DFT results

We ran DFT (r2SCAN) on TiO (space group P63/mmc) (remark: doubtful) and found that its DOS within ~0.2 eV of EF is 0.117 states/eV per atom.